crystal, symmetry, method, result
Zr3Cu, "P4/mmm, tetragonal", DFT-r2SCAN, G 43.6 GPa; E-modulus 115 GPa; Poisson ratio 0.32; calculated density 6.91 g/cm^3; bulk modulus under hydrostatic loading 106 GPa; universal anisotropy index (5G_V/GR + KV/KR − 6) 0.71
MgMnAu4Al2, "R-3m, rhombohedral", DFT-r2SCAN, avg. Bader vol. (Mg) 5.3 Å3; avg. Bader vol. (Mn) 10.9 Å3; avg. Bader vol. (Au) 24.6 Å3; avg. Bader vol. (Al) 8.1 Å3
Cs3KZn2H8, "P-3m1, trigonal", DFT-r2SCAN, energy above the ground-state hull 21 meV atom⁻¹; E_coh per atom 2.07 eV per atom; calculated density 3.32 g/cm^3
CuNi2Co3S8, "R3m, rhombohedral", DFT-r2SCAN, shortest Ni–S bond length 2.18 Å; shortest Cu–S bond length 2.22 Å; shortest Co–S bond length 2.23 Å
V5Si3B, P63/mcm, DFT-r2SCAN, volume-normalised absorption cross-section of a small spherical particle in water over 400–700 nm 15 μm²/μm³; volume-normalised absorption cross-section of a small spherical particle in water over 700–1350 nm 5.2 μm²/μm³
Y2RuAu, "P4/mmm, tetragonal", DFT-r2SCAN, ⟨q_Bader⟩(Y) 1.60 e; ⟨q_Bader⟩(Ru) -1.76 e; ⟨q_Bader⟩(Au) -1.45 e
Cs3BaMn2F9, "P-3m1, trigonal", r2SCAN+U, magnetic moment 0.00 μB per atom
BaZn3, P63/mmc, DFT-r2SCAN, formation energy -0.18 eV per atom
Al2SbAs, "P-4m2, tetragonal", r2SCAN+rVV10, C11 123 GPa; C12 25.7 GPa; C13 48.7 GPa; C33 101 GPa; C44 47.8 GPa; C66 25.8 GPa
K3GdBr6, C2, r2SCAN+rVV10, magnetic moment 0.70 μB per atom
MnVI4, P2/m, r2SCAN+U+rVV10, shortest V–I bond length 2.87 Å; shortest Mn–I bond length 2.90 Å
Sr3EuCl8, "I4/mmm, tetragonal", r2SCAN+rVV10, avg. Bader vol. (Sr) 18.5 Å3; avg. Bader vol. (Eu) 20.3 Å3; avg. Bader vol. (Cl) 31.3 Å3